Simulation summary

| Crystal | Space group | System | Method | Remark | Result |
|---|---|---|---|---|---|
| MgRh4Zn3 | R-3m | (11-20) surface, 6.4 Å film | r2SCAN | - | computed band gap 0.0 eV |
| Ta2NbIn2Se6 | R32 | (10-11) surface, t_film = 15.2 Å | HSE06 | doubtful: it includes the strain energy of another functional's geometry | surface energy 0.8 J/m² |
| Ba2RuO2Se2 | C2/m | substitutional As impurity at the Se site (As_Se), with 25% arsenic | r2SCAN | - | net spin moment of the cell 3 μB; largest spin moment on one atom 1.222 μB |
| sodium strontium orthoborate | P2_1/c | substitutional Mg impurity at the Na site (Mg_Na), 1 out of 8 | r2SCAN | - | lattice constant a 5.294 Å; lattice constant b 9.200 Å; lattice constant c 6.060 Å; mean distance from the doped site to its 6 nearest neighbours 2.136 Å; change in volume per atom -0.013 % |
| Mg2Cd3Se2Te3 | Imm2 | (100) surface, t_film = 6.7 Å | HSE06 | - | mean distance to the nearest neighbour 2.667 Å; distance between the film's outermost nuclei 4.997 Å; shortest distance between two atoms 2.540 Å |
| Fe3CoRh4As8 | Cm | - | PET-OMat-S (machine-learned potential) | - | formation energy -0.3 eV per atom |
| LiCdTi2Al2Ga2 | Fmm2 | - | HISS | - | volume 16 Å³ per atom |
| Cs2SCl4Br2 | I4/mmm | (100) surface, t_film = 11.1 Å | HSE06 | - | computed smallest direct gap 3.013 eV |
| InGa2PSb2 | Cm | - | HSE06 | - | formation energy -0.3 eV per atom |
| Mg7PbS4Se2Te2 | I4mm | - | r2SCAN | - | hole mass (harmonic mean over directions) 0.200 m_e; energy of mixing from Pb4S2SeTe and Mg4S2SeTe in the P4mm structure 53.43 meV/atom |
| La2Pd2ZnSn | Pmc2_1 | - | SOGGA | - | density of states within about 0.4 eV of the Fermi level 0.653 states/eV per atom |
| Ni8AgCu3Sn4 | P4/mmm | substitutional Sb impurity at the Sn site (Sb_Sn) (next to 4 Ag, 2 Cu and 8 Ni), 1 out of 8 | optB86b-vdW | - | density of states within about 0.4 eV of the Fermi level 0.550 states/eV per atom |
| Sc3RuGa2Al3 | P31m | - | LDA | - | density of states within about 0.4 eV of the Fermi level 0.570 states/eV per atom |
| PrCd2 | - | (10-10) thin film, thickness ~9 Å, Li replacing the outermost Cd atoms | PBEsol | - | magnetic moment 1.0 μB per atom |
| ZrPo | P63/mmc | (10-10) surface, 6.5 Å film | PBEsol | - | surface energy 0.4 J/m² |
| Sc8Ru2Al | Cm | substitutional Zr impurity at the Sc site (Zr_Sc) (5-fold site), 1 out of 24 | HISS | - | density of states within about 0.4 eV of the Fermi level 0.508 states/eV per atom |
| MgHfPt2Sb2 | Fdd2 | neutral Hf on the Pt site (Hf_Pt), 24-site supercell, all Δμ = 0 relative to the elemental phases | r2SCAN+rVV10 | - | formation energy 4.8 eV |
| Pt9In2Bi | P4/mmm | substitutional Sb impurity at the Bi site (Sb_Bi), 1 out of 4 | r2SCAN | - | substitution energy -0.7 eV |
| BaScAs | P4/nmm | (101) surface, t_film = 15.9 Å | optB88-vdW | doubtful: it includes the strain energy of another functional's geometry | surface energy 0.9 J/m² |
| Fe4Co2SnSi | P-4m2 | - | r2SCAN | - | computed band gap 0.0 eV |
| MgGdAg | P-62m | (10-10) surface, 6.6 Å film | PBEsol | not the ground state; doubtful: the cell's symmetry or starting geometry may have kept it from a lower structure | density of states within about 0.2 eV of the Fermi level 2.806 states/eV per atom; spin polarisation near the Fermi level -65.34 % |
| Ca6NiAs2 | P-62m | (10-10) surface, t_film = 13.6 Å | r2SCAN | - | mean distance to the nearest neighbour 2.959 Å; distance between the film's outermost nuclei 12.33 Å; shortest distance between two atoms 2.874 Å |
| CdZn2Se2Te | Cm | - | optB86b-vdW | - | computed widest gap near the Fermi level 0.720 eV; computed gap between filled and empty levels 0.720 eV |
| Pb2SnSTe2 | P-3m1 | - | SG4 | doubtful: the gap is so narrow that the bands may be inverted | hole mass (harmonic mean over directions) 0.095 m_e |
| Zr8C4O3 | C2/m | neutral Zr-site vacancy (V_Zr) (next to 3 C and 2 O), 30-atom simulation cell | PBEsol | - | density of states within about 0.4 eV of the Fermi level 0.306 states/eV per atom |
| AuZn | P2_13 | neutral Au-site vacancy (V_Au), 32-site supercell, μ_Zn at the Zn-rich limit | PBEsol | - | formation energy 0.6 eV |
| In2GaSb3 | Cm | neutral Ga vacancy, 30-atom cell, from the pure elements | r2SCAN | doubtful | formation energy 2.4 eV |
| RbAg3Se2 | P-3m1 | substitutional Cl impurity at the Se site (Cl_Se), 1 out of 12 | PBEsol | - | net spin moment of the cell 1 μB; largest spin moment on one atom 0.161 μB |
| PdAu3Al | C2/m | neutral Pd on the Au site (Pd_Au) (next to 4 Al, 8 Au and 1 Pd), 30-site supercell, all Δμ = 0 relative to the elemental phases | LDA | doubtful: it includes the strain energy of another functional's geometry | formation energy -0.5 eV |
| SrRu2SiP | I4mm | substitutional Co impurity at the Ru site (Co_Ru), 1 out of 10 | PBEsol | - | density of states within about 0.4 eV of the Fermi level 0.418 states/eV per atom |
| V2Ti2O7 | C2/m | substitutional Nb impurity at the Ti site (Nb_Ti), 1 out of 6 | BEEF-vdW | - | net spin moment of the cell 13 μB; largest spin moment on one atom 2.058 μB |
| 15R-silicon carbide | - | substitutional Ag impurity at the Si site (Ag_Si) (site 2 of 5), 1 out of 20 | PBEsol | - | net spin moment of the cell 0.901 μB; largest spin moment on one atom 0.154 μB |